DFT results

Q: What does EV93 give for a neutral vacancy on the Cd sublattice (V_Cd) (next to 2 F and 4 O) in Cd5B3O9F (No. 8) (supercell size: 36 atoms)?
A: The net spin magnetisation per cell is 1.999 μ_B and the largest on-site spin moment is 0.238 μ_B.

Q: What does PET-OMat-S (machine-learned potential) give for Pd5Pt3Te12 (No. 6)?
A: The formation energy is -0.34 eV/atom.

Q: What does HSE06 give for the CoNiCu3(11-20) surface (No. 160) (5.0 Å thick film)?
A: The calculated energy band gap is 0.00 eV.

Q: What does r2SCAN give for the ScAuAgGa(110) surface (No. 216) (4.6 Å thick film)?
A: The E_vac − E_F is 4.06 eV.

Task: estimate the HSE12s result for Sc substituting for Nb in NbAu2 (P6/mmm) (1 in 9).
Answer: electronic density of states near the Fermi level (within about 0.4 eV) 0.272 states/eV per atom

Task: estimate the PBEsol result for Pt at the Ni position (Pt_Ni) (site 1 of 3) in Fe3Co4Ni5 (No. 10) (1 out of 10).
Answer: ΔE_sub -0.14 eV

Task: estimate the N12-SX result for InGa3Al2P6 (C2).
Answer: calculated energy band gap 2.48 eV

Task: estimate the LDA result for Sb at the Se position (Sb_Se) (site 2 of 3) in Cd2Zn4S3Se3 (No. 6) (1 out of 6) (remark: doubtful: it includes the strain energy of another functional's geometry).
Answer: ΔE_sub 2.19 eV

Task: estimate the r2SCAN result for La9InAl2 (No. 123).
Answer: a 5.011 Å and lattice constant c 15.07 Å

Task: estimate the r2SCAN result for V substituting for Bi in Bi4Si3O12 (I-43d) (1 in 8).
Answer: a 10.21 Å, average nearest-neighbor distance at the 3-coordinate dopant site 1.899 Å and relative change in mean atomic volume -2.782 %

Task: estimate the r2SCAN result for TaTiNi10 (No. 12).
Answer: formation energy -0.23 eV/atom

Q: What does evGW0@PBEsol give for elemental silicon?
A: The calculated largest spacing between adjacent energy levels near the Fermi level is 0.933 eV and the calculated ε(lowest unoccupied) − ε(highest occupied) is 0.933 eV.
In experiments on it, the band gap is 1.11 eV (298 K).

Q: What does r2SCAN-L give for Si substituting for Pt in Pt2Al3 (P-3m1) (1 in 18) (remark: doubtful: it includes the strain energy of another functional's geometry)?
A: The ΔE_sub is 3.54 eV.

Q: What does PBEsol give for CuNiIrS4 (No. 74)?
A: The a is 6.747 Å, the cell length b is 6.898 Å and the lattice constant c is 9.577 Å.

Q: What does HSEsol give for a neutral vacancy on the Ca sublattice (V_Ca) in Ca2SnBi4 (No. 139) (supercell size: 28 atoms)?
A: The electronic density of states near the Fermi level (within about 0.4 eV) is 0.426 states/eV per atom.

Q: What does LAK give for Bi substituting for Ta in TaCr2 (Fd-3m) (1 in 8)?
A: The ΔE_sub is 3.14 eV.

Q: What does PBEsol+DMFT give for Ag at the Ni position (Ag_Ni) in α-K3NiO2 (1 out of 4)?
A: The largest screened d-shell local moment in the paramagnetic phase is 1.043 μ_B and the maximum short-time (τ = 0) d-shell moment is 1.192 μ_B.

Q: What does SG4 give for Sc4Sb3Se (No. 65)?
A: The electronic density of states near the Fermi level (within about 0.4 eV) is 0.359 states/eV per atom.

Q: What does HSEsol give for the Rh2NiAl4(11-20) surface (No. 166) (10.3 Å thick film)?
A: The E_vac − E_F is 4.82 eV.

Q: What does PBEsol give for the (100) surface of Ni4ZnO5 (C2/m) (8.5 Å film) (remark: not the ground state; doubtful: the cells may be in different spin or electronic states, so their differences needn't come from the stated change)?
A: The electronic density of states near the Fermi level (within about 0.2 eV) is 0.650 states/eV per atom.

Task: estimate the HISS result for the (100) surface of CaRh2GaSi (P4/nmm) (6.2 Å film).
Answer: calculated energy band gap 0.00 eV

Task: estimate the PBEsol result for the Au3Ag2In2(001) surface (No. 2) (6.6 Å thick film).
Answer: E_vac − E_F 3.97 eV

Q: What does MACE-MPA-0 (machine-learned potential) give for Mg2Zn4S5Te (Cm)?
A: The Voigt–Reuss–Hill shear modulus is 21.77 GPa, the Young's modulus (Voigt–Reuss–Hill average) is 57.59 GPa, the largest normal-mode wavenumber at the simulation cell's Brillouin-zone center is 344.7 cm-1, the VRH Poisson's ratio is 0.323, the longitudinal sound velocity v_l (polycrystalline) is 4.772 km s⁻¹ and the isotropic aggregate V_S is 2.442 km s⁻¹.

Task: estimate the r2SCAN result for Ca at the Sc position (Ca_Sc) in AlB2-type scandium diboride (1 out of 8).
Answer: ΔE_sub 2.75 eV

Q: What does PBEsol give for the (0001) surface of MnFe4 (R-3m) (4.0 Å film)?
A: The electronic density of states near the Fermi level (within about 0.2 eV) is 1.138 states/eV per atom, the spin polarization near the Fermi level is 2.43 % and the largest on-site spin moment is 2.704 μ_B.

Task: estimate the r2SCAN+D4 result for Ba2CuO3 (No. 71).
Answer: electronic density of states near the Fermi level (within about 0.4 eV) 0.124 states/eV per atom

Q: What does SevenNet-l3i5 (machine-learned potential) give for La2FeMoCu2Al10 (No. 5)?
A: The incompressibility is 88 GPa.

Q: What does PBEsol give for Ta4AuC2As (No. 187)?
A: The formation energy is -0.58 eV/atom.

Task: estimate the PBEsol result for a neutral vacancy on the Ni sublattice (V_Ni) in Zr4NiGa (No. 97) (supercell size: 24 atoms).
Answer: electronic density of states near the Fermi level (within about 0.4 eV) 1.097 states/eV per atom

Task: estimate the LDA result for the MoSi2-type Au2Al(100) surface (8.3 Å thick film).
Answer: electronic density of states near the Fermi level (within about 0.2 eV) 0.314 states/eV per atom

Q: What does HSE06 give for As at the Si position (As_Si) in TiRuSi (No. 62) (1 out of 8)?
A: The ΔE_sub is 0.34 eV.

Task: estimate the DD-RSH-CAM result for a neutral vacancy on the F sublattice (V_F) (site 2 of 2) in CsH4MnO2F4 (No. 15) (supercell size: 24 atoms) (remark: doubtful).
Answer: calculated largest spacing between adjacent energy levels near the Fermi level 7.018 eV